DFT results

| Crystal | Space group | System | Theory | Remark | Result |
|---|---|---|---|---|---|
| HfZr3Sb2As2 | P3m1 | Ge substituting for As (next to 6 Zr), 1 in 8 | r²SCAN | - | lattice parameter a 3.926 Å; c-axis lattice parameter 13.34 Å; average distance from the dopant site to its 6 nearest neighbors 2.690 Å; relative change in volume per atom 0.147 % |
| V3WAl2C2 | P3m1 | Mo substituting for vanadium (site 3 of 3), 1 in every 12 substituted | r2SCAN+rVV10 | - | density of states within about 0.4 eV of the Fermi energy 0.550 states/eV per atom |
| VMn2Zn | P4/mmm | - | r²SCAN | doubtful | incompressibility 82 GPa |
| Ba2ZnGa4Si3 | P-4m2 | - | WC | - | density of states within about 0.4 eV of the Fermi energy 0.291 states/eV per atom |
| GaAl3B4CN7 | P1 | dopants on nearby sites | DFT-LDA | doubtful: it includes the strain energy of another functional's geometry | energy change ΔE on forming the pair from isolated defects -3.230 eV |
| Cu2Zn3 | Fdd2 | (100) surface, 4.3 Å film | optB88-vdW | - | work function φ 4.40 eV |
| Mg3Ga | P-6m2 | neutral H in an interstitial position, 48-atom supercell | r²SCAN | doubtful | density of states within about 0.4 eV of the Fermi energy 0.387 states/eV per atom |
| Sr2HgAsSb | Cmc21 | (100) surface plane, 6.9 Å thick film | GGA-PBEsol | - | γ_surf 0.70 J/m² |
| SrAg6In4 | P3 | - | AM05 | - | density of states within about 0.4 eV of the Fermi energy 0.386 states/eV per atom |
| HfFeB4 | Cmmm | (110) surface, 11.1 Å film | WC | - | work function φ 5.24 eV |
| HfRuPdGa | I-4m2 | neutral Ga vacancy, 32-atom supercell, referenced to the pure elements | PET-MAD-S 1.6 (machine-learned potential) | - | E_form 2.60 eV |
| ScW | P4/nmm | (100) surface plane, 11.2 Å thick film | r²SCAN | - | γ_surf 2.30 J/m² |